r2SCAN gives the (0001) Mg6CdIn surface [P-6m2] (remark: on the Mg3In side of (0001), next to In and Mg) a barrier to splitting gaseous H2 in r2SCAN of 1.046 eV, an energy of H2's fragments side by side in r2SCAN of 0.20 eV and a transition-state energy for splitting H2 in r2SCAN of 1.05 eV.
r2SCAN predicts that the (110) RhGa5 surface [I4/mcm] (remark: on the first side of (110), nearest to Rh) has a barrier to splitting gaseous H2 in r2SCAN of 0.377 eV.